NiSi in Pmmn
functional: TPSS
N(E) within ~0.2 eV of E_F: 0.272 states/eV per atom
average band velocity magnitude at E_F: 5.949 10⁵ m/s

trigonal TaWC in P3m1
functional: revPBE
N(E) within ~0.2 eV of E_F: 0.327 states/eV per atom
average band velocity magnitude at E_F: 6.724 10⁵ m/s